First-principles data

According to r²SCAN with a full core hole, an O atom (neighbours Ga at 1.88 Å (which has 5 O), Ga at 1.92 Å (5 O), Ga at 1.93 Å (5 O), In at 2.39 Å (6 O)) in amorphous In-Ga-Zn oxide (In:Ga:Zn = 1:3:2) (defect-free, quenched sample 8, 1 eV broadening, energy scale calibrated to ZnO's measured peak) (remark: not checked against measurements; a learned potential made the glass) has a peak cross-section of the O K-edge absorption (1st of 3 peaks) of 1.26 Mb, a peak cross-section of the O K-edge absorption (2nd of 3 peaks) of 0.66 Mb and a peak cross-section of the O K-edge absorption (3rd of 3 peaks) of 0.86 Mb. At the r²SCAN+rVV10 level, (Ca, Zr)-codoped w-AlN with Ca on 16.7% and Zr on 16.7% of cation sites ((0001) layer under equibiaxial strain of -3%, one Al32Ca8Zr8N48 special quasi-random cell, domain-wall-free polarity inversion through the h-BN-like layered structure) shows a mean travel of the anions relative to the cations of 1.292 Å and an effective charge of an anion over its travel of -2.92 e. According to HSE06-D3(BJ)//r²SCAN+rVV10, the reaction H2(g) + Cl* → H* + HCl(g) (exchange with a surface group; the molecule's H atom bonds to the surface group's Cl atom, and the rest of the molecule stays on the surface) at a surface Ga atom on otherwise uncovered GaP(110) (hydrogen attached to an adjacent phosphorus atom, in-plane cell area 1.25 nm²) (remark: its k-points omit Γ, so the gap may be too wide) has a calculated gap of the thin slab with its surface states (before the step) of 2.39 eV, a highest occupied level of the slab (before the step, relative to vacuum) of -6.27 eV, a lowest unoccupied level of the slab (before the step, relative to vacuum) of -3.87 eV, a calculated gap of the thin slab with its surface states (after the step, with any gaseous product gone) of 2.41 eV, a highest occupied level of the slab (after the step, with any gaseous product gone, relative to vacuum) of -5.97 eV and a lowest unoccupied level of the slab (after the step, with any gaseous product gone, relative to vacuum) of -3.56 eV. According to optB88-vdW on rev-vdW-DF2 geometries, an ordered monolayer of the alcohol C18H38O (R-OH → RO* + ½ H2, R = octadecyl) on clean Ta(110) (surface density 3.72 molecules per nm², 2 in each cell) (remark: this kind of calculation missed its lab check; such changes were mostly too negative; noisy by about 0.05 eV) has a change in work function on coating of -2.11 eV.